Calculated properties

r2SCAN meta-GGA run on Ta2VFe in P4/mmm, no. 123 finished: calculated band gap in the presence of spin-orbit coupling = 0.00 eV
r2SCAN meta-GGA run on ordered CaMg1.5Cd0.5 in P6_3/mmc, no. 194 finished: density of states at the Fermi energy = 0.53 per eV per atom
r²SCAN+rVV10 run on C10H15NO3 in P2_1, no. 4 finished: C 2p PDOS per atom integrated over occupied states = 2.7, centre of gravity of the occupied C 2p states with respect to the top of the valence band = -4.97 eV, H 1s PDOS per atom integrated over occupied states = 0.7, centre of gravity of the occupied H 1s states with respect to the top of the valence band = -5.13 eV, O 2p PDOS per atom integrated over occupied states = 4.6, centre of gravity of the occupied O 2p states with respect to the top of the valence band = -3.28 eV
HSE06 hybrid DFT run on TlTa(AsO4)2 in P-3m1, no. 164 finished: calculated minimum direct energy gap = 4.96 eV, calculated band gap in the presence of spin-orbit coupling = 4.53 eV, calculated minimum direct band gap with spin-orbit coupling = 4.92 eV